Simulation summary

[DFT-HSE06] HfZrPt12In2 in I4/mmm: cell volume per atom = 16.1 Å³ per atom
[DFT-r2SCAN] La5Bi4Sb in Immm: computed E_g = 0.00 eV